First-principles data

SevenNet-l3i5 (machine-learned potential) run on ordered Sn0.25Ge0.75Te in R3m, No. 160, neutral tellurium on the germanium site (Te_{Ge}), 32-atom simulation cell, with respect to the elemental phases finished: defect formation energy = 0.51 eV
r2SCAN run on MnPd5 in Amm2, No. 38, neutral manganese on the palladium site (Mn_{Pd}) (site 3 of 3), 36-atom host supercell, Pd-rich regime (remark: doubtful: it includes the strain energy of another functional's geometry) finished: defect formation energy = 0.17 eV
r2SCAN run on GeSi3C in R-3m, neutral Si-on-C antisite, 40-atom cell, from the pure elements finished: defect formation energy = -1.91 eV
HSE06 run on RhSbV in F-43m, No. 216, neutral antimony on the rhodium site (Sb_{Rh}), 24-atom simulation cell, with respect to the elemental phases (remark: doubtful: it includes the strain energy of another functional's geometry) finished: defect formation energy = 2.21 eV
HSE06 run on Au9Mg2Mn in P4/mmm, No. 123, neutral gold vacancy (V_{Au}) (site 1 of 4), 24-atom simulation cell, with respect to the elemental phases (remark: doubtful: it includes the strain energy of another functional's geometry) finished: defect formation energy = 0.71 eV
r2SCAN run on Cs2F4O2Te in C2/m, No. 12, neutral fluorine vacancy (V_{F}), 36-atom simulation cell, with respect to the elemental phases finished: defect formation energy = 4.05 eV
LDA run on ordered Cd0.4Zn0.6S0.2Se0.8 in C2, No. 5, neutral zinc on the cadmium site (Zn_{Cd}), 40-atom simulation cell, with respect to the elemental phases (remark: doubtful: it includes the strain energy of another functional's geometry) finished: defect formation energy = 0.10 eV
optB86b-vdW run on AsGa3N2 in P6_3mc, No. 186, neutral gallium vacancy (V_{Ga}) (next to 4 N), 48-atom simulation cell, with respect to the elemental phases (remark: doubtful: it includes the strain energy of another functional's geometry) finished: defect formation energy = 1.46 eV
r2SCAN run on double perovskite strontium gallium tantalate in Fm-3m, No. 225, neutral strontium vacancy (V_{Sr}), 40-atom simulation cell, with respect to the elemental phases finished: defect formation energy = 9.62 eV
MS-B86bl run on Ge2Ni2Yb in I4/mmm, No. 139, neutral boron interstitial (B_{i}), 25-atom simulation cell, with respect to the elemental phases (remark: doubtful: it includes the strain energy of another functional's geometry) finished: defect formation energy = 1.58 eV
LDA run on Al5GaN6 in Amm2, No. 38, neutral nitrogen vacancy (V_{N}) (site 2 of 6), 48-atom simulation cell, with respect to the elemental phases (remark: doubtful: it includes the strain energy of another functional's geometry) finished: defect formation energy = 6.14 eV
r2SCAN run on Mn3Pd12Sb in P4/mmm, No. 123, neutral manganese vacancy (V_{Mn}) (site 1 of 2), 32-atom simulation cell, with respect to the elemental phases finished: defect formation energy = 2.82 eV
vdW-DF-C09 run on Au2V3 in I4/mmm, No. 139, neutral vanadium on the gold site, 25-atom host supercell, Au-rich regime (remark: doubtful: it includes the strain energy of another functional's geometry) finished: defect formation energy = 1.06 eV
r2SCAN run on Au2Ba3Ge4 in C2/m, No. 12, neutral germanium on the gold site (Ge_{Au}), 27-atom simulation cell, with respect to the elemental phases finished: defect formation energy = 0.53 eV
PET-OMat-S (machine-learned potential) run on Al4Cr2Zr in I4/mmm, No. 139, neutral aluminum on the chromium site (Al_{Cr}), 28-atom simulation cell, with respect to the elemental phases finished: defect formation energy = 0.09 eV
vdW-DF-C09 run on RhAuCu14 in Amm2, neutral Cu vacancy (site 7 of 7), 48-atom cell, from the pure elements (remark: doubtful: it includes the strain energy of another functional's geometry) finished: defect formation energy = 1.64 eV
PBEsol run on Au3In3Sr in Pmmn, No. 59, neutral boron interstitial (B_{i}), 28-atom simulation cell, with respect to the elemental phases (remark: doubtful) finished: defect formation energy = 2.00 eV
PET-MAD-S 1.6 (machine-learned potential) run on ordered Sn0.2Ge0.8Se0.6Te0.4 in Cm, No. 8, neutral tin on the tellurium site (Sn_{Te}) (3-fold site), 30-atom simulation cell, with respect to the elemental phases (remark: doubtful: it relaxed to a cell whose proportions differ from the given one's by over 8%) finished: defect formation energy = 1.30 eV
HSE06 run on Al2Y3Zn9 in C2/m, No. 12, neutral yttrium vacancy (V_{Y}) (17-fold site), 28-atom simulation cell, with respect to the elemental phases (remark: doubtful: it includes the strain energy of another functional's geometry) finished: defect formation energy = 3.45 eV
r2SCAN+D3(BJ) run on BiSb5SeTe8 in P1, neutral Te vacancy (site 3 of 8), 30-atom cell, from the pure elements finished: defect formation energy = 1.56 eV
vdW-DF-cx run on Ta3MoSi2C6 in P3m1, neutral Ta vacancy (site 1 of 3), 48-atom cell, from the pure elements (remark: doubtful: it includes the strain energy of another functional's geometry) finished: defect formation energy = 4.36 eV
vdW-DF-cx run on GeSi2 in Amm2, No. 38, neutral germanium vacancy (V_{Ge}) (next to 1 Ge and 3 Si), 36-atom host supercell, Ge-rich regime (remark: doubtful: it includes the strain energy of another functional's geometry) finished: defect formation energy = 3.29 eV
PBEsol run on BiMg2O4 in I4_1/amd, No. 141, neutral magnesium vacancy (V_{Mg}), 28-atom simulation cell, with respect to the elemental phases finished: defect formation energy = 6.86 eV
PET-OMat-S (machine-learned potential) run on MgRuSi4 in Fmmm, No. 69, neutral native silicon interstitial (Si_{i}), 24-atom simulation cell, with respect to the elemental phases (remark: doubtful: the cell, or its vacuum, may be too small for this result) finished: defect formation energy = 1.02 eV
LDA run on GaGeInTe3 in P3m1, No. 156, neutral tellurium vacancy (V_{Te}) (next to 3 Ga and 3 Ge), 24-atom simulation cell, with respect to the elemental phases (remark: doubtful: it includes the strain energy of another functional's geometry) finished: defect formation energy = 1.82 eV
TM run on ZrTi2Pt9 in P4/mmm, neutral Pt vacancy (site 3 of 4), 24-atom cell, from the pure elements (remark: doubtful: it includes the strain energy of another functional's geometry) finished: defect formation energy = 2.73 eV
r2SCAN run on AsSe3Tl in P2_1, No. 4, neutral arsenic vacancy (V_{As}), 40-atom simulation cell, with respect to the elemental phases finished: defect formation energy = 1.19 eV
PBEsol run on Mo3Ni in Pm-3n, No. 223, neutral molybdenum vacancy (V_{Mo}), 32-atom host supercell, Mo-rich regime finished: defect formation energy = 2.82 eV
PET-OMat-S (machine-learned potential) run on Mo3S4TaTe4 in Pm, No. 6, neutral tellurium vacancy (V_{Te}) (site 2 of 4), 24-atom simulation cell, with respect to the elemental phases (remark: doubtful: it includes the strain energy of another functional's geometry) finished: defect formation energy = 1.88 eV
PBEsol run on SrRu2SiP in I4mm, neutral P-on-Ru antisite, 25-atom cell, from the pure elements finished: defect formation energy = 2.23 eV
PET-OMat-S (machine-learned potential) run on CrCuGeS4 in C2/m, No. 12, neutral sulfur on the germanium site (S_{Ge}), 28-atom simulation cell, with respect to the elemental phases finished: defect formation energy = 2.22 eV
PBEsol run on CuPt-ordered GaP0.5As0.5, neutral lithium interstitial (Li_{i}), 28-atom simulation cell, with respect to the elemental phases finished: defect formation energy = 0.41 eV